First-principles data

- KInAu2I4 (space group I222): DFT (r2SCAN) volume 39 Å³ per atom
- ScMg2Cu2 (space group P-1): hybrid DFT (HSE06) volume 19 Å³ per atom
- cubic Co20Al3B6 (space group Fm-3m, cubic), N_B, on 1 of 6 sublattice sites: DFT-PBEsol unit-cell parameter a 10.31 Å, average distance from the dopant site to its 8 nearest neighbors 2.024 Å, ΔV_atom/V_atom -0.520 %
- tetragonal Sr2As (space group I4/mmm, tetragonal), neutral Vac_Sr (8-fold site), supercell of 30 atoms, under arsenic-rich conditions: r2SCAN+D3(BJ) (remark: doubtful: it includes the strain energy of another functional's geometry) ΔE_f -1.8 eV
- BaZnAlSi2 (space group I-4m2), (100) surface, 6.7 Å film: MS0 work function Φ 3.3 eV
- monoclinic PdCo7Si2Ge2 (space group Pm, monoclinic), neutral Vac_Ge (site 2 of 2), vs. pure elements, 24 atoms/cell: DFT-PBEsol ΔE_f 2.8 eV
- tetragonal Zr5Te4 (space group I4/m, tetragonal), (001) facet, 5.7 Å slab: DFT-PBEsol density of states within about 0.2 eV of the Fermi energy 0.951 states/eV per atom
- tetragonal V5Al3 (space group I-4m2, tetragonal), (100) facet, 9.2 Å slab: hybrid DFT (HSE06) (remark: doubtful: it includes the strain energy of another functional's geometry) E_surf 2.5 J/m2
- tetragonal V5MoMn4 (space group P4/mmm, tetragonal), (101) facet, 8.5 Å slab: DFT (r2SCAN) E_surf 3.6 J/m2
- ordered Ba0.5Sr0.5CuSi, thin (11-20)-oriented layer, ~8 Å thick: DFT (r2SCAN) work function Φ 3.1 eV
- monoclinic RbScCr2O8 (space group C2/m, monoclinic): DD-RSH-CAM computed max. energy gap near E_F 5.873 eV, computed HOMO-LUMO gap 5.873 eV
- TaOsSb, thin (110)-oriented layer, around 13 Å in thickness, indices relative to the ordered structure's axes: HISS+SOC computed minimum vertical band gap 0.585 eV